Computed values

Compound & Symmetry & Functional & Remark & Enthalpy of formation [eV/atom] \\
\hline
Al3 Ge2 Ni1 Sr3 & #189 & DFT-LDA & doubtful: it includes the strain energy of another functional's geometry & -0.4 \\
Ag3 Mg2 O6 Pt1 & #12 & hybrid DFT (HSE06) & doubtful: it includes the strain energy of another functional's geometry & -1.1 \\
Ag3 Au1 Ba1 Mg6 & #187 & r2SCAN+D4 & doubtful: it includes the strain energy of another functional's geometry & -0.3 \\
MnRh6Al5 & Cmmm & MACE-MPA-0 (machine-learned potential) & - & -1.0 \\
ordered CaPdAs$_{0.25}$P$_{0.75}$ & #42 & DFT (PBEsol) & - & -1.0 \\
As3 F4 P1 Sr4 & #8 & DFT (r2SCAN) & - & -2.6 \\
Ag1 Au3 Ca4 Pb8 & #121 & DFT (r2SCAN) & - & -0.4 \\
Ga3Al2BAs6 & C2 & DFT (r2SCAN) & - & -0.4 \\
ordered InP$_{0.5}$Sb$_{0.5}$ & #122 & hybrid DFT (HSE06) & - & -0.3 \\
marrite (AgPbAsS$_{3}$) & - & SG4 & - & -0.2 \\
ordered TiTa$_{0.25}$Nb$_{0.75}$Te & #107 & r2SCAN+D3(BJ) & - & -0.5 \\
Co2 Ni1 Ru1 & #123 & DFT (PBEsol) & - & 0.1 \\
Ga1 O5 Sr1 Ta1 & #15 & hybrid DFT (HSE06) & - & -2.8 \\
Cu1 Hf5 Zn4 & #123 & DFT-LDA & doubtful: it includes the strain energy of another functional's geometry & -0.1 \\
N4 Ti1 V3 & #221 & RPA@PBEsol & doubtful: it includes the strain energy of another functional's geometry & -1.2 \\
ordered ZrIn$_{0.5}$Al$_{0.5}$ & #119 & PET-OMat-S (machine-learned potential) & - & -0.3 \\